{"compound": "(100) Ag2S2SeSn surface", "space_group": "Cmc2_1", "system": "film thickness 6.1 Å", "method": "DFT-LDA", "remark": "doubtful: it includes the strain energy of another functional's geometry", "surface formation energy [J m⁻²]": 0.32}